Computed values

Q: What does r2SCAN give for In for Ge in the film (site 11, with 4 Ti, 2 Ge and 1 Si as neighbours) at a contact of amorphous Ti0.50(Si,Ge)0.50 on Si0.5Ge0.5, wide sample 4?
A: The change in volume relative to the undoped structure is 6.16 Å3, the residual energy following removal of the dopant impurity is 0.00099 eV and the unsigned residual change in volume following dopant removal is 0.21 Å3.

Q: What does HSE06+SOC give for Ga_Ge at film site 15 of the a-Ti0.50(Si,Ge)0.50/Si0.5Ge0.5 contact (wide sample 3, neighbors: 6 Ti, 1 Ge, 1 Si)?
A: The bulk-to-site segregation energy is -0.415 eV and the Φ_Bn shift is 0.0175 eV.

Q: What does PET-MAD (a learned potential) give for interfacial P in -8.5%-strained Si(111)/SiO2 (hop path Si⁰→Si³⁺→O, model A, entry #13: r(Si–Si) = 2.34 Å, θ(Si–O–Si) = 133°)?
A: The formation energy referenced to the atom in crystalline Si is 2.23 eV and the energy change ΔE of the diffusion jump is 2.79 eV.

Q: What does r2SCAN (VASP, relaxed, spin orbit: False) give for an amorphous Ti0.50Si0.50 contact on Si (sample 21) with In at void site 2 of the film, next to 2 Ti and 6 Si atoms?
A: The bulk-to-site segregation energy is -0.748 eV, the Φ_Bn shift is -0.0386 eV and the change in volume relative to the undoped structure is 16.0 Å3.

Task: estimate the PET-MAD (a learned potential) result for a Σ3 twist (110) grain boundary in Cu, second form, with S for its roomy atom.
Answer: per-defect segregation energy -0.517 eV, boundary energy γ 0.487 J m-2 and excess volume per unit area 0.830 Å

Task: estimate the PET-MAD (a learned potential) result for -2.4%-strained Si(111)/SiO2 interface model A with Cs migrating across site 22 on the Si³⁺–O–Si⁴⁺ path (θ(Si–O–Si) = 141°, total charge +1).
Answer: defect formation energy E_form (atom referenced to its energy in c-Si, reference host in the same charge state) -5.87 eV and migration energy 0.663 eV

Task: estimate the the mean of r2SCAN and BEEF-vdW result for oxygen adsorbed on Al(111) with a subsurface Re layer (remark: may be unconverged).
Answer: ΔΦ at 1/4 ML 0.55 eV

Task: estimate the r2SCAN result for a Σ27(115) grain boundary in Cu, second form, with O for its roomy atom.
Answer: per-defect segregation energy -1.12 eV, boundary energy γ -0.265 J m-2, excess volume per unit area 0.637 Å and RA product 0.9483 fΩ m²

Q: What does HSE06+SOC give for P_Si at the a-Ti0.33Si0.67/Si contact (plane 4, site 1, 4 Si neighbours, sample 1)?
A: The bulk-to-site segregation energy is -0.68 eV and the Φ_Bn shift is -0.868 eV.

Task: estimate the r2SCAN (VASP, relaxed, force limit: 0.01) result for S for Si in the film (site 2, with 5 Ti and 1 Si as neighbours) at a contact of amorphous Ti0.50Si0.50 on Si, wide sample 8.
Answer: bulk-to-site segregation energy -3.21 eV, Φ_Bn shift 0.0097 eV and change in volume relative to the undoped structure 1.88 Å3

Task: estimate the r2SCAN (VASP, relaxed) result for the a-Ti0.50(Si,Ge)0.50/Si0.5Ge0.5 junction doped with B at Ge site 5 of atomic plane 1 (neighbouring atoms: 4 Ti and 2 Ge, wide sample 9).
Answer: bulk-to-site segregation energy 0.494 eV, Φ_Bn shift 0.0921 eV and change in volume relative to the undoped structure -9.40 Å3

Q: What does LDA (CP2K, unrelaxed, minimal basis) give for a (10-13) grain boundary in Ru, second form, with its tight atom taken out, in a 2-fold cell?
A: The RA product is 0.4837 fΩ m².

Q: What does PET-MAD (a learned potential) give for the silicon atom jump along the Si⁺–Si⁺–O linkage at the SiO2/Si(111) interface (model A, entry no. 16, Si–Si distance of 2.30 Å, Si–O–Si bond angle of 135°)?
A: The formation energy referenced to the atom in crystalline Si is 3.53 eV and the energy change ΔE of the diffusion jump is -1.95 eV.

Task: estimate the PET-MAD (a learned potential) result for the O adlayer formed by exposing a monolayer of Pt on Ru(0001) to 30 langmuir of O2 at 200 K.
Answer: differential O adsorption energy at the final coverage -0.785 eV and average E_ads of O -1.18 eV

Q: What does PET-MAD (a learned potential) give for a Σ = 3 (112) boundary in molybdenum with S_Mo at the site of large free volume?
A: The per-defect segregation energy is -1.03 eV and the excess volume per unit area is 0.910 Å.

Q: What does HSE06 give for zinc diffusion via the Si⁰–Si²⁺–O pathway at the -1.5% strained SiO2/Si(001) interface (model B, entry 21, d(Si–Si) = 2.35 Å, ∠Si–O–Si = 142°)?
A: The energy change ΔE of the diffusion jump is 1.62 eV and the migration energy is 3.20 eV.

Q: What does PET-MAD (a learned potential) give for a (20-21) grain boundary in ruthenium with phosphorus occupying interstitial position 1?
A: The per-defect segregation energy is -0.0656 eV, the boundary energy γ is 0.78 J m-2 and the excess volume per unit area is 0.531 Å.

Task: estimate the r2SCAN (VASP, relaxed, k points: 4) result for B_Si at the a-Ti0.50Si0.50/Si contact (plane 4, site 1, 4 Si neighbours, sample 9).
Answer: bulk-to-site segregation energy -1.02 eV, Φ_Bn shift 0.538 eV and change in volume relative to the undoped structure -11.7 Å3

Task: estimate the PET-MAD (a learned potential) result for oxygen on the (111) face of rhodium.
Answer: adsorption energy of oxygen at a coverage of 1/4 ML -2.94 eV, differential adsorption energy of oxygen on going from 1/4 to 1/2 monolayer -2.41 eV, O adsorption energy (θ = 1/2 → 1 ML) -1.31 eV and vertical vibrational frequency of oxygen at a coverage of 1/4 monolayer 515 cm-1

Task: estimate the HSE06 (VASP, on relaxed structures, arrangements: 3) result for Ge hopping along C(for Si²⁺)-O-Si²⁺ at a Si(001)/SiO2 interface, model A (across 7: Si-O-Si 138°) at -6.0% strain.
Answer: formation energy referenced to the atom in crystalline Si 1.49 eV and energy change ΔE of the diffusion jump 1.56 eV

Q: What does PET-MAD (a learned potential) give for oxygen on Ir(111) at +3.5% strain?
A: The adsorption energy of oxygen at a coverage of 1/4 ML is -3.06 eV, the differential adsorption energy of oxygen on going from 1/4 to 1/2 monolayer is -2.30 eV, the O adsorption energy (θ = 1/2 → 1 ML) is -1.24 eV and the vertical vibrational frequency of oxygen at a coverage of 1/4 monolayer is 433 cm-1.

Task: estimate the LDA (SIESTA, unrelaxed, basis: double-ζ polarised, transmission mesh ang: 130) result for the Σ3 twist (110) molybdenum grain boundary with an impurity O atom occupying interstice 3.
Answer: RA product 0.9377 fΩ m²

Task: estimate the PET-MAD (a learned potential) result for a Σ13(320) grain boundary in Mo with O in hole 1 and its roomy atom taken out and S for its tight atom.
Answer: per-defect segregation energy -2.33 eV, boundary energy γ -0.249 J m-2 and excess volume per unit area 0.854 Å

Q: What does BEEF-vdW (Quantum ESPRESSO) give for O* on the Fe monolayer of Fe/Pt/Ag(111) with -4.8% applied strain?
A: The adsorption energy of oxygen at a coverage of 1/4 ML is -3.52 eV, the differential adsorption energy of oxygen on going from 1/4 to 1/2 monolayer is -2.91 eV, the O adsorption energy (θ = 1/2 → 1 ML) is -1.65 eV, the ΔΦ at 1/4 ML is 0.50 eV and the vertical vibrational frequency of oxygen at a coverage of 1/4 monolayer is 401 cm-1.